Calculations on BaRh4Sn2Sr (No. 187) with r2SCAN yield a width of hyperbolic range of 0.00 eV and a mean interband ε2 from 800 to 2500 nm of 28.
With r²SCAN+rVV10, we obtain for AlPtSe4 (No. 10) a width of hyperbolic range of 0.70 eV and a mean interband ε2 from 800 to 2500 nm of 7.0.